InAs in Pa-3, (001) surface, 11.1 Å film / r2SCAN+D4 / ionisation energy 5.00 eV; vs expt.: InAs (F-43m): ionisation energy 5.3 eV (photoemission threshold)
tetragonal Ge2 N4 Si1 in #122, Ge(Si)⁰ center, supercell of 28 atoms / DFT-r2SCAN / average outward relaxation of the first-neighbor shell around the defect 0.092 Å / largest displacement of a host atom 0.094 Å
BaZrTe6 in Amm2 / DFT (LDA) / near-Fermi-level density of states (DOS, window half-width ≈ 0.4 eV) 0.403 states/eV per atom
tetragonal Ag1 Cd1 Sb3 in #107, free-standing 2D crystal, 1-layer / rVV10 / near-Fermi-level density of states (DOS, window half-width ≈ 0.2 eV) 0.445 states/eV per atom
tetragonal C1 S1 Ti4 in #119, (100) surface, d_slab = 8.9 Å / DFT-PBE / near-Fermi-level density of states (DOS, window half-width ≈ 0.2 eV) 0.771 states/eV per atom
ZrPI, sheet / DFT-r2SCAN (remark: doubtful) / ionisation energy 6.86 eV
monoclinic O7 Sc2 Si1 Ti1 in #8, (010) surface, d_slab = 8.6 Å / WC (remark: doubtful: it includes the strain energy of another functional's geometry) / surface energy per unit area 1.36 J/m²
NbMoPt4Si6 in Pm, Pd substituting for Pt (site 3 of 4), 1 in 8 / DFT-PBEsol / lattice constant a 5.475 Å / unit-cell parameter b 3.522 Å / c lattice constant 9.193 Å / mean distance between the dopant and its 5 nearest neighbours 2.472 Å / relative change in mean atomic volume -0.124 %
tetragonal Al1 Ga1 In2 Sb4 in #115 / DFT-r2SCAN / calculated maximum bandgap in the neighbourhood of the Fermi energy 0.511 eV / calculated HOMO-LUMO energy gap ΔEHL 0.511 eV
cubic ordered ZnSe0.25S0.75 in #215, Va(Se)⁰ center, relative to the pure elements, supercell of 32 atoms / MACE-MPA-0 (machine-learned potential) / formation enthalpy 3.81 eV
beta-Sn3N4 in #176 / SevenNet-l3i5 (machine-learned potential) / C44 31.48 GPa
In2ClBr in Amm2 / rev-vdW-DF2 / me* 0.24 m0
alpha-PbO in P4/nmm, sheet, 1 layer / DFT-PBEsol / conduction band minimum below the vacuum level 2.00 eV
CuPt-ordered InGaAs2 in R3m, Sn substituting for In, 1 in 7 / DFT-PBEsol (remark: doubtful) / substitution energy 0.73 eV
Fe2PtPd in Pmmm / PET-OMat-S (machine-learned potential) / bulk modulus B 43 GPa
orthorhombic C1 Hf2 N2 Ti1 in #44, (010) surface, d_slab = 4.5 Å / SevenNet-l3i5 (machine-learned potential) / surface energy per unit area 1.39 J/m²